{"formula": "gaseous SiCl3(OiPr)", "case": "name: trichloro(isopropoxy)silane", "xc": "G0W0@ωB97X-D3(BJ)//ωB97X-D3(BJ)", "negative of the energy of occupied level 1 relative to vacuum, counted from the highest, degenerate levels grouped [eV]": 11.3, "negative of the energy of occupied level 2 relative to vacuum, counted from the highest, degenerate levels grouped [eV]": 11.8, "negative of the energy of occupied level 3 relative to vacuum, counted from the highest, degenerate levels grouped [eV]": 12.0, "negative of the energy of occupied level 4 relative to vacuum, counted from the highest, degenerate levels grouped [eV]": 12.3, "negative of the energy of occupied level 5 relative to vacuum, counted from the highest, degenerate levels grouped [eV]": 12.9, "negative of the energy of occupied level 6 relative to vacuum, counted from the highest, degenerate levels grouped [eV]": 12.9}
{"formula": "gaseous XeF2", "case": "name: xenon difluoride", "xc": "G0W0@ωB97X-D3(BJ)//ωB97X-D3(BJ)", "negative of the energy of occupied level 1 relative to vacuum, counted from the highest, degenerate levels grouped [eV]": 12.7}
{"formula": "gaseous Sb(OH)(OiPr)2", "case": "name: hydroxodiisopropoxoantimony", "xc": "G0W0@ωB97X-D3(BJ)//ωB97X-D3(BJ)", "negative of the energy of occupied level 1 relative to vacuum, counted from the highest, degenerate levels grouped [eV]": 9.8}
{"formula": "gaseous BH(OH)", "case": "name: hydrido(hydroxo)boron", "xc": "G0W0@ωB97X-D3(BJ)//ωB97X-D3(BJ)", "remark": "not checked against measurements", "negative of the energy of occupied level 1 relative to vacuum, counted from the highest, degenerate levels grouped [eV]": 8.5, "negative of the energy of occupied level 2 relative to vacuum, counted from the highest, degenerate levels grouped [eV]": 14.2, "negative of the energy of occupied level 3 relative to vacuum, counted from the highest, degenerate levels grouped [eV]": 14.5, "negative of the energy of occupied level 4 relative to vacuum, counted from the highest, degenerate levels grouped [eV]": 15.1, "negative of the energy of occupied level 5 relative to vacuum, counted from the highest, degenerate levels grouped [eV]": 15.2, "negative of the energy of occupied level 6 relative to vacuum, counted from the highest, degenerate levels grouped [eV]": 15.8}
{"formula": "gaseous InMe(iPr)", "case": "name: isopropyl(methyl)indium", "xc": "G0W0@ωB97X-D3(BJ)//ωB97X-D3(BJ)", "remark": "not checked against measurements", "negative of the energy of occupied level 1 relative to vacuum, counted from the highest, degenerate levels grouped [eV]": 6.8, "negative of the energy of occupied level 2 relative to vacuum, counted from the highest, degenerate levels grouped [eV]": 8.3, "negative of the energy of occupied level 3 relative to vacuum, counted from the highest, degenerate levels grouped [eV]": 8.9, "negative of the energy of occupied level 4 relative to vacuum, counted from the highest, degenerate levels grouped [eV]": 11.5, "negative of the energy of occupied level 5 relative to vacuum, counted from the highest, degenerate levels grouped [eV]": 12.0, "negative of the energy of occupied level 6 relative to vacuum, counted from the highest, degenerate levels grouped [eV]": 12.1}
{"formula": "gaseous CdI2", "case": "name: cadmium diiodide", "xc": "G0W0@ωB97X-D3(BJ)//ωB97X-D3(BJ)", "negative of the energy of occupied level 1 relative to vacuum, counted from the highest, degenerate levels grouped [eV]": 9.8}
{"formula": "gaseous AuMe(C2H4)", "case": "name: (ethylene)(methyl)gold", "xc": "G0W0@ωB97X-D3(BJ)//ωB97X-D3(BJ)", "remark": "not checked against measurements", "negative of the energy of occupied level 1 relative to vacuum, counted from the highest, degenerate levels grouped [eV]": 8.7, "negative of the energy of occupied level 2 relative to vacuum, counted from the highest, degenerate levels grouped [eV]": 10.4, "negative of the energy of occupied level 3 relative to vacuum, counted from the highest, degenerate levels grouped [eV]": 10.4, "negative of the energy of occupied level 4 relative to vacuum, counted from the highest, degenerate levels grouped [eV]": 10.7, "negative of the energy of occupied level 5 relative to vacuum, counted from the highest, degenerate levels grouped [eV]": 10.7, "negative of the energy of occupied level 6 relative to vacuum, counted from the highest, degenerate levels grouped [eV]": 13.2}
{"formula": "gaseous BCl2Br", "case": "name: bromodichloroborane", "xc": "G0W0@ωB97X-D3(BJ)//ωB97X-D3(BJ)", "negative of the energy of occupied level 1 relative to vacuum, counted from the highest, degenerate levels grouped [eV]": 11.2, "negative of the energy of occupied level 2 relative to vacuum, counted from the highest, degenerate levels grouped [eV]": 11.6, "negative of the energy of occupied level 3 relative to vacuum, counted from the highest, degenerate levels grouped [eV]": 12.4, "negative of the energy of occupied level 4 relative to vacuum, counted from the highest, degenerate levels grouped [eV]": 14.1, "negative of the energy of occupied level 5 relative to vacuum, counted from the highest, degenerate levels grouped [eV]": 15.1, "negative of the energy of occupied level 6 relative to vacuum, counted from the highest, degenerate levels grouped [eV]": 15.5}
{"formula": "gaseous IrFCl", "case": "name: chlorofluoroiridium", "xc": "G0W0@ωB97X-D3(BJ)//ωB97X-D3(BJ)", "remark": "not checked against measurements", "negative of the energy of occupied level 1 relative to vacuum, counted from the highest, degenerate levels grouped [eV]": 10.0, "negative of the energy of occupied level 2 relative to vacuum, counted from the highest, degenerate levels grouped [eV]": 11.1, "negative of the energy of occupied level 3 relative to vacuum, counted from the highest, degenerate levels grouped [eV]": 11.2, "negative of the energy of occupied level 4 relative to vacuum, counted from the highest, degenerate levels grouped [eV]": 11.3, "negative of the energy of occupied level 5 relative to vacuum, counted from the highest, degenerate levels grouped [eV]": 12.5, "negative of the energy of occupied level 6 relative to vacuum, counted from the highest, degenerate levels grouped [eV]": 12.7}
{"formula": "gaseous GaMe(PH3)", "case": "name: methyl(phosphine)gallium", "xc": "G0W0@ωB97X-D3(BJ)//ωB97X-D3(BJ)", "negative of the energy of occupied level 1 relative to vacuum, counted from the highest, degenerate levels grouped [eV]": 7.4}
{"formula": "gaseous GaCpCl2", "case": "name: dichloro(cyclopentadienyl)gallium", "xc": "G0W0@ωB97X-D3(BJ)//ωB97X-D3(BJ)", "negative of the energy of occupied level 1 relative to vacuum, counted from the highest, degenerate levels grouped [eV]": 9.4}
{"formula": "gaseous FeCpH", "case": "name: (cyclopentadienyl)hydridoiron", "xc": "G0W0@ωB97X-D3(BJ)//ωB97X-D3(BJ)", "remark": "not checked against measurements", "negative of the energy of occupied level 1 relative to vacuum, counted from the highest, degenerate levels grouped [eV]": 8.3, "negative of the energy of occupied level 2 relative to vacuum, counted from the highest, degenerate levels grouped [eV]": 8.6, "negative of the energy of occupied level 3 relative to vacuum, counted from the highest, degenerate levels grouped [eV]": 9.4, "negative of the energy of occupied level 4 relative to vacuum, counted from the highest, degenerate levels grouped [eV]": 9.7, "negative of the energy of occupied level 5 relative to vacuum, counted from the highest, degenerate levels grouped [eV]": 10.3, "negative of the energy of occupied level 6 relative to vacuum, counted from the highest, degenerate levels grouped [eV]": 11.0}
{"formula": "gaseous ZnMe(StBu)", "case": "name: (tert-butanethiolato)(methyl)zinc", "xc": "G0W0@ωB97X-D3(BJ)//ωB97X-D3(BJ)", "negative of the energy of occupied level 1 relative to vacuum, counted from the highest, degenerate levels grouped [eV]": 8.6}
{"formula": "gaseous Ti(NMe2)3(O2CH)", "case": "name: tris(dimethylamido)(formato)titanium", "xc": "G0W0@ωB97X-D3(BJ)//ωB97X-D3(BJ)", "remark": "not checked against measurements", "negative of the energy of occupied level 1 relative to vacuum, counted from the highest, degenerate levels grouped [eV]": 8.1, "negative of the energy of occupied level 2 relative to vacuum, counted from the highest, degenerate levels grouped [eV]": 8.4, "negative of the energy of occupied level 3 relative to vacuum, counted from the highest, degenerate levels grouped [eV]": 10.8, "negative of the energy of occupied level 4 relative to vacuum, counted from the highest, degenerate levels grouped [eV]": 11.0, "negative of the energy of occupied level 5 relative to vacuum, counted from the highest, degenerate levels grouped [eV]": 11.3, "negative of the energy of occupied level 6 relative to vacuum, counted from the highest, degenerate levels grouped [eV]": 11.5}
{"formula": "gaseous ZrCl3(NEtMe)", "case": "name: trichloro(ethylmethylamido)zirconium", "xc": "G0W0@ωB97X-D3(BJ)//ωB97X-D3(BJ)", "remark": "not checked against measurements", "negative of the energy of occupied level 1 relative to vacuum, counted from the highest, degenerate levels grouped [eV]": 9.5, "negative of the energy of occupied level 2 relative to vacuum, counted from the highest, degenerate levels grouped [eV]": 11.5, "negative of the energy of occupied level 3 relative to vacuum, counted from the highest, degenerate levels grouped [eV]": 11.5, "negative of the energy of occupied level 4 relative to vacuum, counted from the highest, degenerate levels grouped [eV]": 11.8, "negative of the energy of occupied level 5 relative to vacuum, counted from the highest, degenerate levels grouped [eV]": 11.9, "negative of the energy of occupied level 6 relative to vacuum, counted from the highest, degenerate levels grouped [eV]": 12.3}
{"formula": "gaseous WH2F4", "case": "name: tetrafluorodihydridotungsten", "xc": "G0W0@ωB97X-D3(BJ)//ωB97X-D3(BJ)", "remark": "not checked against measurements", "negative of the energy of occupied level 1 relative to vacuum, counted from the highest, degenerate levels grouped [eV]": 12.0, "negative of the energy of occupied level 2 relative to vacuum, counted from the highest, degenerate levels grouped [eV]": 14.8, "negative of the energy of occupied level 3 relative to vacuum, counted from the highest, degenerate levels grouped [eV]": 15.0, "negative of the energy of occupied level 4 relative to vacuum, counted from the highest, degenerate levels grouped [eV]": 15.5, "negative of the energy of occupied level 5 relative to vacuum, counted from the highest, degenerate levels grouped [eV]": 16.0, "negative of the energy of occupied level 6 relative to vacuum, counted from the highest, degenerate levels grouped [eV]": 16.4}
{"formula": "gaseous InH2(NEtMe)", "case": "name: (ethylmethylamido)dihydridoindium", "xc": "G0W0@ωB97X-D3(BJ)//ωB97X-D3(BJ)", "negative of the energy of occupied level 1 relative to vacuum, counted from the highest, degenerate levels grouped [eV]": 8.1}
{"formula": "gaseous Al(OH)", "case": "name: hydroxoaluminium", "xc": "G0W0@ωB97X-D3(BJ)//ωB97X-D3(BJ)", "negative of the energy of occupied level 1 relative to vacuum, counted from the highest, degenerate levels grouped [eV]": 9.0}
{"formula": "gaseous SiH3I", "case": "name: iodosilane", "xc": "G0W0@ωB97X-D3(BJ)//ωB97X-D3(BJ)", "negative of the energy of occupied level 1 relative to vacuum, counted from the highest, degenerate levels grouped [eV]": 10.1, "negative of the energy of occupied level 2 relative to vacuum, counted from the highest, degenerate levels grouped [eV]": 12.0, "negative of the energy of occupied level 3 relative to vacuum, counted from the highest, degenerate levels grouped [eV]": 13.4, "negative of the energy of occupied level 4 relative to vacuum, counted from the highest, degenerate levels grouped [eV]": 18.2}
{"formula": "gaseous TiH(iPr)3", "case": "name: hydridotriisopropyltitanium", "xc": "G0W0@ωB97X-D3(BJ)//ωB97X-D3(BJ)", "remark": "not checked against measurements", "negative of the energy of occupied level 1 relative to vacuum, counted from the highest, degenerate levels grouped [eV]": 8.6, "negative of the energy of occupied level 2 relative to vacuum, counted from the highest, degenerate levels grouped [eV]": 8.6, "negative of the energy of occupied level 3 relative to vacuum, counted from the highest, degenerate levels grouped [eV]": 9.9, "negative of the energy of occupied level 4 relative to vacuum, counted from the highest, degenerate levels grouped [eV]": 12.0, "negative of the energy of occupied level 5 relative to vacuum, counted from the highest, degenerate levels grouped [eV]": 12.3, "negative of the energy of occupied level 6 relative to vacuum, counted from the highest, degenerate levels grouped [eV]": 13.6}
{"formula": "gaseous AuI", "case": "name: gold monoiodide", "xc": "G0W0@ωB97X-D3(BJ)//ωB97X-D3(BJ)", "remark": "not checked against measurements", "negative of the energy of occupied level 1 relative to vacuum, counted from the highest, degenerate levels grouped [eV]": 9.2, "negative of the energy of occupied level 2 relative to vacuum, counted from the highest, degenerate levels grouped [eV]": 10.3, "negative of the energy of occupied level 3 relative to vacuum, counted from the highest, degenerate levels grouped [eV]": 11.8, "negative of the energy of occupied level 4 relative to vacuum, counted from the highest, degenerate levels grouped [eV]": 12.4, "negative of the energy of occupied level 5 relative to vacuum, counted from the highest, degenerate levels grouped [eV]": 12.9, "negative of the energy of occupied level 6 relative to vacuum, counted from the highest, degenerate levels grouped [eV]": 20.6}
{"formula": "gaseous HfOCl", "case": "name: chlorooxohafnium", "xc": "G0W0@ωB97X-D3(BJ)//ωB97X-D3(BJ)", "remark": "not checked against measurements", "negative of the energy of occupied level 1 relative to vacuum, counted from the highest, degenerate levels grouped [eV]": 7.9, "negative of the energy of occupied level 2 relative to vacuum, counted from the highest, degenerate levels grouped [eV]": 11.1, "negative of the energy of occupied level 3 relative to vacuum, counted from the highest, degenerate levels grouped [eV]": 11.5, "negative of the energy of occupied level 4 relative to vacuum, counted from the highest, degenerate levels grouped [eV]": 11.5, "negative of the energy of occupied level 5 relative to vacuum, counted from the highest, degenerate levels grouped [eV]": 12.1, "negative of the energy of occupied level 6 relative to vacuum, counted from the highest, degenerate levels grouped [eV]": 12.3}
{"formula": "gaseous TiCl3(NHtBu)", "case": "name: (tert-butylamido)trichlorotitanium", "xc": "G0W0@ωB97X-D3(BJ)//ωB97X-D3(BJ)", "remark": "not checked against measurements", "negative of the energy of occupied level 1 relative to vacuum, counted from the highest, degenerate levels grouped [eV]": 9.9, "negative of the energy of occupied level 2 relative to vacuum, counted from the highest, degenerate levels grouped [eV]": 11.3, "negative of the energy of occupied level 3 relative to vacuum, counted from the highest, degenerate levels grouped [eV]": 11.8, "negative of the energy of occupied level 4 relative to vacuum, counted from the highest, degenerate levels grouped [eV]": 12.2, "negative of the energy of occupied level 5 relative to vacuum, counted from the highest, degenerate levels grouped [eV]": 12.4, "negative of the energy of occupied level 6 relative to vacuum, counted from the highest, degenerate levels grouped [eV]": 12.8}
{"formula": "gaseous In(O2CH)3", "case": "name: tris(formato)indium", "xc": "G0W0@ωB97X-D3(BJ)//ωB97X-D3(BJ)", "negative of the energy of occupied level 1 relative to vacuum, counted from the highest, degenerate levels grouped [eV]": 11.6}